{"compound": "amorphous HfO2 with 6.7 F per nm²", "system": "reaction Hf* + F* + CH4(g) → Hf(CH3)* + HF(g) at a top Hf atom (originally bonded to 5 F and 1 O), 1.19 nm² cell", "method": "ωB97M-V//r2SCAN+rVV10", "remark": "not checked against measurements; one patch of a glass that a learned potential made; the surface is metastable, as it has a lower form", "reaction energy of the ligand's uptake [eV]": 2.27}